Q: What does MACE-MPA-0 (machine-learned potential) give for monoclinic Bi₄IO₄Sb (C2/m)?
A: The formation enthalpy is -1.0 eV atom⁻¹.

Q: What does DFT (LDA) give for monoclinic S₈Sn₂WZr (C2/m) (+3.38% shear strain between [010] and [001])?
A: The computed energy gap is 0.0 eV.

Q: What does DFT-PBEsol give for orthorhombic HfNbSi₄ (Amm2)?
A: The formation enthalpy is -0.6 eV atom⁻¹.

Q: What does DFT-PBEsol give for hexagonal Be₅Sc (P6/mmm)?
A: The ρ0λ along c is 11.48 10⁻¹⁶ Ω m².

Task: estimate the r2SCAN0 result for GeSiC2 (P-4m2).
Answer: computed energy gap 3.2 eV

In experiments on unstrained Cs2S (Pnma), the bulk modulus is 6.7 GPa.
Task: estimate the PBE+D3 result for hexagonal Cs₂S (P6₃/mmc) (on the lattice of Cs2Se).
Answer: bulk elastic modulus 11 GPa

Task: estimate the PBE+U result for Cu3VI6O18 (P-1).
Answer: a-axis length 6.799 angstrom, cell length b 6.955 angstrom and unit cell dimension c 9.900 angstrom

Task: estimate the DFT-PBE result for monoclinic Se₄SnV (Pc) (remark: doubtful: it includes the strain energy of another functional's geometry).
Answer: formation enthalpy -0.3 eV atom⁻¹